DFT results

At the optB88-vdW level, C2Hf3N4Nb3 in C2/m (C2/m atomic arrangement with 33% mixed pairs) shows an atomic volume of 11.6 Å^3/atom.
According to GGA-PBEsol, Pt4Si3Ti in Pm ((010) in-plane biaxial strain of -0.8%) has a unit-cell edge length a of 5.701 Å, a b lattice parameter of 3.721 Å, a unit cell dimension c of 5.796 Å, a theoretical density of 12.35 g/cm³, an average nearest-neighbor distance of 2.414 Å and a shortest Pt–neighbor distance in the first coordination shell of 2.360 Å.